Simulation summary

formula & symmetry & functional & remark & result \\
\hline
BaMg2S3 & P-3m1 & GLLB-SC & - & m_h* (harmonic average over directions) 0.573 mₑ \\
RbNaCa2AsSb & P4mm & DFT (PBEsol) & - & m_h* (harmonic average over directions) 0.933 mₑ \\
rhombohedral HgPb4S5 (mercury lead sulfide) & R-3m & DFT (r2SCAN) & - & m_h* (harmonic average over directions) 0.354 mₑ \\
tetragonal AgMg2GaS4 (silver magnesium gallium sulfide) & I-42m & vdW-DF3-opt2 & doubtful & m_h* (harmonic average over directions) 2.066 mₑ \\
LuSc2In2N5 & Imm2 & DFT (PBEsol) & - & m_h* (harmonic average over directions) 0.455 mₑ; Hill-averaged shear modulus G_H 118.6 GPa; Hill-averaged Young's modulus 295.3 GPa; Hill-averaged Poisson ratio 0.244; longitudinal sound velocity v_l (polycrystalline) 6.731 km/s \\
tetragonal Mg2CdHgSe4 (magnesium cadmium mercury selenide) & I-42m & DFT (r2SCAN) & - & m_h* (harmonic average over directions) 0.352 mₑ \\
Sn2Ge3Se2Te3 & Cm & DFT (r2SCAN) & - & m_h* (harmonic average over directions) 0.141 mₑ \\
tetragonal AgCd2GaSe4 (silver cadmium gallium selenide) & I-42m & DFT (r2SCAN) & - & m_h* (harmonic average over directions) 0.277 mₑ \\
monoclinic MgGeP2O8 & C2/m & DFT (r2SCAN) & doubtful & m_h* (harmonic average over directions) 1.852 mₑ \\
ScInGaAl3P6 & P3 & r²SCAN+D3(BJ)-ATM & - & m_h* (harmonic average over directions) 0.801 mₑ; Γ-point frequency of the computational cell's topmost phonon branch 415.9 cm⁻¹; E_mix (ref. In2GaAl3P6 and Sc2GaAl3P6, both P31m) 2.108 meV/atom \\
orthorhombic HgCd2S2Te & Imm2 & MVS & doubtful & m_h* (harmonic average over directions) 0.352 mₑ \\
orthorhombic Ga5PAs3Sb & Imm2 & DFT (PBEsol) & doubtful: the gap is so narrow that the bands may be inverted & m_h* (harmonic average over directions) 0.063 mₑ \\
SnHfO3 & R-3c & MS0 & - & m_h* (harmonic average over directions) 0.541 mₑ; energy relative to the R3m phase 93.68 meV/atom \\
monoclinic Al2S2ClBr & Cm & r²SCAN+D3(BJ) & doubtful & m_h* (harmonic average over directions) 1.122 mₑ \\
tetragonal Cd2Rb2F4BrCl & I4mm & MS-PBEl & doubtful & m_h* (harmonic average over directions) 3.176 mₑ \\
cubic Rb4H3I & Pm-3m & DFT (PBEsol) & - & m_h* (harmonic average over directions) 1.721 mₑ; Hill-averaged shear modulus G_H 6.84 GPa; Hill-averaged Young's modulus 17.14 GPa; Γ-point frequency of the computational cell's topmost phonon branch 382.4 cm⁻¹; Hill-averaged Poisson ratio 0.254; longitudinal sound velocity v_l (polycrystalline) 2.787 km/s \\